Task: estimate the WC result for Ge₂O₆Zr [P3̄1m, trigonal].
Answer: directionally averaged hole effective mass (harmonic mean) 1.953 m0

Q: What does r²SCAN give for Pd3Cd2 [I4/mmm]?
A: The crystallographic density Dx is 10.95 g/cc, the mean distance to the closest neighbouring atom is 2.784 angstrom, the lattice parameter a is 3.042 angstrom, the c lattice constant is 17.84 angstrom and the mean bond length between the Cd site and its 8 nearest neighbours is 2.799 angstrom.

Task: estimate the r²SCAN result for As₃Ga₄InN₂ [R3m, rhombohedral].
Answer: enthalpy of formation -0.09 eV atom⁻¹

Task: estimate the GGA-PBEsol result for Al₃As₅Ga₂ [R3m, rhombohedral].
Answer: calculated energy gap 1.03 eV

Q: What does GGA-PBEsol give for AgAuIn [P4/nmm, tetragonal]?
A: The compression modulus is 100 GPa.

Task: estimate the r²SCAN result for AlB2N3 [I-4m2] (+1% biaxial strain in the (001) plane).
Answer: strain component in the direction normal to (001) -0.557 %

Task: estimate the GGA-PBEsol result for RhCuAl3 [I4mm].
Answer: crystallographic density Dx 5.967 g/cc, mean distance to the closest neighbouring atom 2.560 angstrom, lattice parameter a 2.942 angstrom, c lattice constant 15.91 angstrom and mean bond length between the Rh site and its 12 nearest neighbours 2.688 angstrom

Task: estimate the HISS result for CrH₅K₂ [P4/mmm, tetragonal] (remark: not the ground state).
Answer: calculated energy gap 4.21 eV

Task: estimate the SevenNet-l3i5 (machine-learned potential) result for SrMg4 [I4/m].
Answer: enthalpy of formation 0.00 eV atom⁻¹

Task: estimate the HSE result for Ba₂Ga [I4/mmm, tetragonal].
Answer: mean atomic volume 44.5 A^3/atom

Task: estimate the PET-OMAD-S (machine-learned potential) result for InAl2P2As [I-4m2] (-1.2% uniaxial strain along [110]).
Answer: orientation-averaged phonon thermal conductivity at 300 K 23.51 W m-1 K-1, 300 K lattice thermal conductivity (LTC) transverse to the c axis 26.94 W m-1 K-1 and direction-averaged lattice contribution to the thermal conductivity at 300 K with every element isotopically pure 23.56 W m-1 K-1

Task: estimate the DD-RSH-CAM result for BaSrAl4O8 [P1].
Answer: calculated energy gap 8.21 eV

Task: estimate the optB88-vdW result for Nb₂Ta₂W₃ [R3̄m, rhombohedral].
Answer: DOS near EF (about ±0.2 eV) 0.840 states/eV per atom

Q: What does r²SCAN give for AgBi3Se6 [P-1]?
A: The crystallographic density Dx is 7.147 g/cc, the mean distance to the closest neighbouring atom is 2.712 angstrom, the lattice parameter a is 4.374 angstrom, the unit-cell edge length b is 7.322 angstrom, the c lattice constant is 9.141 angstrom and the average distance from the Se site to the atoms in its nearest-neighbour shell is 2.735 angstrom.

Q: What does HISS give for Ag₂Pt [Cmcm, orthorhombic]?
A: The calculated energy gap is 0.00 eV.

Q: What does r²SCAN give for Pt₃Ru [Cmmm, orthorhombic]?
A: The calculated energy gap is 0.00 eV.

Q: What does DFT-LDA give for LiNbO3-type magnesium titanium trioxide [R3c, rhombohedral]?
A: The directionally averaged hole effective mass (harmonic mean) is 1.793 m0.

Q: What does HISS give for Sr3VPO8 [R3m]?
A: The calculated energy gap is 6.54 eV.

Q: What does r2SCAN+D3(BJ) give for BiGa₃Se₆ [Pm, monoclinic] (remark: without LO-TO splitting)?
A: The highest-frequency Γ mode without LO–TO splitting is 299 cm-1.

Q: What does HSE give for Cd4Bi [P-3m1]?
A: The calculated energy gap is 0.00 eV.

Task: estimate the r2SCAN+D3(BJ) result for AsBiCaO₆ [P312, trigonal].
Answer: CBM effective mass 0.46 m0

Task: estimate the PBEsol+D3 result for CaCdOSe [P6₃mc, hexagonal].
Answer: enthalpy of formation -1.74 eV atom⁻¹

Task: estimate the BEEF-vdW result for Ag₄Cu [I4/mmm, tetragonal].
Answer: mean atomic volume 17.4 A^3/atom

Q: What does r²SCAN give for bismuth oxytelluride [I4/mmm, tetragonal] ((001)-plane biaxial strain: -1.6%) (remark: without LO-TO splitting)?
A: The highest-frequency Γ mode without LO–TO splitting is 415 cm-1.